Simulation summary

Formula  Symmetry  System  Method  Remark  Result
polar orthorhombic (Pca21) ZrO2 with La on 3.12% of the cation sites and Nb on 3.12% of the cation sites  -  stress-free, one quasi-random Zr30LaNbO64 cell  DFT-PBEsol  -  ⟨ε^S⟩, static relative permittivity 27.6; static dielectric tensor component ε$_{11}$ at fixed strain, with 1 along the long axis a 23.5; static dielectric constant along b at fixed strain 30.4; low-frequency dielectric constant along [001], the polar axis, at constant strain 29.0
gaseous CaI⁻  -  singlet, anion of: calcium monoiodide  ωB97X-D3(BJ)  -  Hirshfeld charge of the calcium atom -0.47 e; Hirshfeld charge of the iodine atom -0.53 e
gaseous LaEtCl2  -  name: dichloro(ethyl)lanthanum  ωB97M-V//ωB97X-D3(BJ)  -  E(cation, optimized) − E(cation, neutral geometry) -0.99 eV; ΔE$_{relax}$ (anion, neutral geometry → anion geometry) -0.16 eV
alpha-Al$_{2}$O$_{3}$  #167  $\mathrm{v_{Al}}$-$\mathrm{Cl_{O}}$, charge -2, atom: O with 3 Al at 1.76 to 1.83 Å, 2.1 Å from the defect  PBEsol ΔSCF on r2SCAN geometries  such values missed their lab check  ΔBE(O 1s) vs. defect-free bulk -2.07 eV
interstitial O in amorphous In-Ga-Zn oxide (In:Ga:Zn = 2:1:1)  -  at a site where it rests at charge 0 as a peroxide ion, with O bonded to In at 2.19 Å, In at 2.19 Å, and O bonded to Zn at 1.94 Å, Zn at 2.04 Å, Fermi level at the conduction band minimum, against ½O2  HISS  a learned potential made the glass; not checked against measurements, and a related check on crystals missed; a single hole may be bound too weakly; one site in one model  energy of formation for charge state -1 0.17 eV
Cl_Si in TaSi$_{2}$(10-12) (Si-terminated, top-plane site)  -  Cl moves off-site on relaxation  r2SCAN+rVV10 on rescaled rev-vdW-DF2 geometries  the same calculation in rev-vdW-DF2 missed its lab check on pure metals  E$_{sub}$ (Cl from HCl(g) − ½H$_{2}$(g), Si to Si(s)) -0.87 eV; segregation energy E$_{seg}$ with respect to the same type of site at a depth of 4.2 Å (negative if this site is favoured) -4.34 eV
H-terminated Si(111) with one H per top-layer Si atom  -  etch step (*Si)3SiH + Br2(g) → (*Si)2SiHBr + *SiBr (Br2 breaking the Si-Si back bond), 1.15 nm² supercell  HSE06-D3(BJ)//r2SCAN+rVV10  r2SCAN+rVV10 missed its lab check on barriers; a lower path may exist  E$_{a}$ from the adsorbed state 1.04 eV; apparent activation barrier relative to the separated reactants 0.68 eV; E$_{a}$,overall (largest rise from any state to a later one) 1.04 eV
amorphous In-Ga-Zn oxide (In:Ga:Zn = 4:2:3)  -  O atom (neighbours Ga at 1.91 Å (which has 5 O), Ga at 2.13 Å (5 O), Ga at 2.23 Å (5 O), In at 2.25 Å (5 O)), defect-free, quenched sample 6  r2SCAN ΔSCF  not checked against measurements; a learned potential made the glass  core-electron binding energy shift ΔCEBE of O 1s from the O mean in the defect-free film 0.22 eV
wurtzite AlN alloyed with Zn and Si at 8.33% and 8.33% of the cation sites, respectively  -  (0001) film, biaxial strain ε = -3%, one quasi-random cation arrangement in an Al$_{40}$Zn$_{4}$Si$_{4}$N$_{48}$ cell  DFT (LDA)  not checked against measurements  lattice constant a 2.992 Å; c-axis lattice parameter 5.044 Å
bare (110) face of tungsten  -  reaction OctSH → C8H17S* + H* (OctSH = 1-octanethiol), 1.48 nm² surface unit cell, gas-phase pressure of 10 Pa  transition-state theory on r2SCAN+rVV10  this method missed its lab check on sticking probabilities; crowded by its periodic images; with estimated vibrations  log10 of the frequency factor for reaction of the adsorbed molecule in s⁻¹ at 250 °C 12.8; decadic logarithm of the rate coefficient in s⁻¹ for reaction out of the adsorbed state at 250 °C 9.4
aqueous conversion of [ZrCl2(H2O)6]²⁺ (dodecahedral, singlet) to [ZrCl2(H2O)5]²⁺ (pentagonal bipyramidal, singlet)  -  water gained or lost referenced to the liquid  ωB97M-V/SMD//B3LYP-D4 with no outer waters  not checked against measurements  Gibbs energy change under standard-state conditions at 25 °C 4.7 kJ/mol
rutile-phase TiO$_{2}$ containing 1 Dy in place of Ti and 1 F in place of O per 8 formula units  -  clamped single-domain crystal at 0 K, lowest-energy atomic arrangement found, optimized at zero stress, space group Cm, referred to ideal rutile axes a ≤ b  DFT (LDA)  the same calculation in r2SCAN+rVV10 missed its lab check; the cell is polar, so this may be a frozen ferroelectric's response; its symmetry isn't settled; undoped rutile TiO2 comes out much too soft  dielectric constant along b between fields of ±1 MV/cm 77.5; induced polarization along b at 1 MV/cm (stiffer sense) 6.68 μC/cm2; volumetric capacitive energy density at 1 MV cm⁻¹ along b, for the field sign giving the smaller induced polarization 3.01 J/cm³; ΔP$_{b}$ from 0 to 1 MV/cm (E ∥ b, softer sense) 6.87 μC/cm2; energy stored per unit volume in a 1 MV/cm field along the softer of the ±b directions 3.18 J/cm³
amorphous Si$_{3}$N$_{4}$ with 4.3×10¹⁴ cm⁻² NH$_{2}$ and 4.3×10¹⁴ cm⁻² NH  -  reaction N-[C3H7Cl2Si]* + MoO2Cl2 → N-MoOCl2(O[C3H7Cl2Si])* at a full inhibitor layer of trichloro(propyl)silane (bound by Si(nPr)Cl3 + H* → SiC3H7Cl2* + HCl; 2.6 per nm²), surface cell area 1.16 nm²  optB88-vdW//r2SCAN+rVV10  not checked against measurements; its edge-sharing tetrahedra may be unusually reactive; one patch of a glass that a learned potential made; the slab has a lower form; the top may be a constrained point on the way into the layer  ΔE$_{TS}$ (vs. separated reactants) 1.65 eV; activation barrier relative to the adsorbed state 2.33 eV
subsurface interstitial O under the Al-terminated γ-TiAl(110) surface  -  indices of the four-atom cell, 1.5 O atoms/nm², most stable site up to 2.15 Å deep  RPBE on rescaled rev-vdW-DF2 geometries  the same calculation in rev-vdW-DF2 missed its lab check on pure metals  absorption energy (O referenced to gas-phase H$_{2}$O − H$_{2}$, negative = exothermic) -0.76 eV; energy relative to adsorbed O 0.72 eV
NTa  #187  structure type WC, [0001] tensile test at a constant 4 GPa confining pressure, otherwise relaxed, stress and strain zeroed after hydrostatic loading  DFT-PBEsol  -  true stress in tension at 15% strain 88.2 GPa
α-cristobalite SiO$_{2}$(101) with 4.9 single Si-OH groups per nm²  -  reaction Sn-O-H* + Hf(NMe2)4 → Sn-O-Hf(NMe2)3* + HNMe2 (next cycle's ligand exchange; following O-H* + SnCl4 → O-SnCl3* + HCl and then O-SnCl3* + H2O → O-SnCl2(OH)* + HCl and then O-SnCl2(OH)* + H2O → O-SnCl(OH)2* + HCl and then O-SnCl(OH)2* + H2O → O-Sn(OH)3* + HCl; the grafted Sn is bonded to one O and one OH of the surface), 1.63 nm² supercell  rev-vdW-DF2//r2SCAN+rVV10  not checked against measurements; other bonds change too  overall reaction energy, from separated reactants to separated products -1.39 eV; product-complex energy relative to the separated reactants (products adsorbed, not yet desorbed) -2.87 eV; product desorption energy 1.48 eV
near-interfacial V_O defect with one H atom added, a-SiO$_{2}$ on a-InGaZnO$_{4}$  -  6.4 Å into the a-InGaZnO$_{4}$ from interface 1  DFT-HSE06  one site in one model; a nearby site is lower; a lower state of another sort isn't counted; a lower structure may be missing; the passivant doesn't stay bonded at the defect; binding against interstitial H probably comes from the glass's unlike sites, not an attraction; includes a wider rearrangement of the stack; an unsure charge correction; not checked against measurements  E$_{b}$(H) referenced to H interstitial 6.0 Å inside a-InGaZnO$_{4}$, bound > 0, E$_{F}$ = midgap of a-InGaZnO$_{4}$ 0.81 eV
amorphous InGaZnO$_{4}$ cooled from the melt at 3 K/ps  -  12 non-hydroxyl O atoms (those within 4 Å of the defect) at interstitial H (charge +1; as a hydroxyl; nearest metals Ga at 2.3 Å, Zn at 2.4 Å, Zn at 2.5 Å, Ga at 2.6 Å and Zn at 3.2 Å)  DFT-r2SCAN  not checked against measurements; a learned potential made the glass; without the cell's charged background, about 0.2 eV higher per unit of positive charge  mean initial-state O 1s core-level shift (CLS) in binding energy vs. the same atoms without the defect 0.01 eV
gaseous AlCl2(dmae)  -  name: dichloro(2-dimethylaminoethoxo)aluminium  ωB97M-V//ωB97X-D3(BJ)  the ion is at best metastable  proportion of Al 3s character in the extra electron's orbital in the optimised anion structure 34 %; proportion of Al 3p character in the extra electron's orbital in the optimised anion structure 29 %; proportion of Cl 3p character in the extra electron's orbital in the optimised anion structure 14 %; added-electron orbital character not attributable to occupied free-atom shells (geometry-optimized anion) 10 %; RMS radius of the excess-electron orbital in the relaxed anion 2.1 Å
the gas-phase reaction AuMe3(PMe3) → AuMe3 + PMe3  -  -  a collision-limit estimate on ωB97M(2)//PBE0-D3(BJ)  not checked against measurements  log10 of an upper bound on the high-pressure rate constant in s⁻¹ at 200 °C -1.1; log10 of an upper bound on the high-pressure rate constant in s⁻¹ at 300 °C 2.3; log10 of an upper bound on the high-pressure rate constant in s⁻¹ at 400 °C 4.7
ionization of [Ga(C$_{2}$H$_{7}$O$_{7}$P$_{2}$)(H$_{2}$O)$_{4}$]²⁺ in water to H⁺ and the conjugate base [Ga(C$_{2}$H$_{6}$O$_{7}$P$_{2}$)(H$_{2}$O)$_{4}$]⁺  -  ligand, in any protonation state: 1-hydroxyethane-1,1-diphosphonate  r2SCAN-D4/SMD//B3LYP-D4 with no outer waters and a literature proton hydration energy  the same calculation in ωB97M-V/SMD missed its lab check; the method's mean absolute error on like measurements is 4.0 log units  pKa (25 °C) -6.8
AlPt  #198  substrate-free layer, 1.69 nm thick, parallel to the (111) plane, thickness: 24 atomic layers, surfaces: nonequivalent, top termination: Pt, cut 0.87 Å above the next Al layer  PBEsol on rescaled r2SCAN geometries  this method missed its lab check on elements' work functions  mean work function φ (upper and lower surfaces) 4.75 eV
pair of neutral Sc and Fe atoms in vacuum  -  lowest-energy electronic solution found  scalar-relativistic r2SCAN  -  HOMO level at 1.8 Å separation -3.62 eV
MgO  Fm-3m  vacancy of Mg next to interstitial H, in its lowest form at each charge  DFT-HSE06  not checked against measurements  min eig(P$_{ij}$), elastic dipole tensor, q = -1, E$_{F}$ − E$_{VBM}$ = 0 (positive for expansion) 0.4 eV; second-largest principal value of the elastic dipole tensor P$_{ij}$ at q = -1 with the Fermi level at the valence band edge (positive sign for expansion) 3.9 eV; largest elastic dipole eigenvalue at charge -1, Fermi energy at the valence-band maximum (positive if the lattice expands) 3.9 eV
gaseous W(CO)(NH3)⁺  -  sextet, cation of: ammine(carbonyl)tungsten  ωB97X-D3(BJ)  -  ZPE correction 1.263 eV; lowest harmonic wavenumber ν̃_min 75 1/cm; highest normal-mode frequency (harmonic) 3542 1/cm
amorphous InGaZnO_x (In/Ga/Zn molar ratio 2/2/1)  -  Ga atom (bonded to 5 O at 1.82 to 2.10 Å), defect-free quenched configuration #7  r2SCAN with semicore states  such values missed their lab check; a learned potential made the glass  C_Q (e²qQ/h) of ⁷¹Ga 14.3 MHz
GaF$_{3}$(01-12) at its fivefold site  -  reaction Ga* + F* + HCOOH(g) → Ga(HCOO)* + HF(g) at a top Ga atom (originally bonded to 5 F), 2.01 nm² supercell  RPBE//r2SCAN+rVV10  not checked against measurements  energy change on ligand uptake -0.45 eV
gas-phase dissociative electron attachment e⁻ + AlEtCl → AlCl⁻ + C2H5  -  -  PBE0-D3(BJ)//ωB97X-D3(BJ)  not checked against measurements  E$_{th}$ (thermochemical, 0 K) 1.05 eV
the gas-phase ion-pair formation e⁻ + Ru(allyl)Br(CO)2 → Ru(allyl)(CO)2⁺ + Br⁻ + e⁻  -  -  PBE0-D3(BJ)//ωB97X-D3(BJ)  not checked against measurements  E$_{th}$ (thermochemical, 0 K) 6.65 eV
missing aluminum atom on the D022 Al$_{3}$Nb(103) surface terminated by aluminum  -  bulk-truncated surface, most stable termination  DFT-PBEsol  the same calculation in r2SCAN missed its lab check on pure metals' adatoms; uses lower magnetic states in which it wasn't relaxed; this ideal face wouldn't be stable in equilibrium  hopping barrier along [010] 0.83 eV; diffusion activation energy Q = E$_{f}$ + E$_{m}$ along [010], stoichiometric crystal at 300 °C 1.06 eV; migration energy perpendicular to [010] 1.59 eV; diffusion activation energy normal to [010], including the defect formation energy, for the stoichiometric crystal at 300 °C 1.82 eV
dissociative electron capture by HfF$_{3}$(NH$_{2}$) in the gas phase giving HfF$_{3}$ + NH$_{2}$⁻  -  -  ωB97M-V//ωB97X-D3(BJ)  not checked against measurements  E$_{th}$ (thermochemical, 0 K) 4.00 eV
Al- and Ta-codoped o-HfO$_{2}$ (Pca2₁), Al at 6.25% and Ta at 6.25% of the cation sublattice  -  zero stress, one Hf$_{28}$Al$_{2}$Ta$_{2}$O$_{64}$ SQS supercell, best unconstrained minimum-energy path found for switching 32 f.u.  DFT-PBEsol  not checked against measurements  polarization switching barrier 39.1 meV per formula unit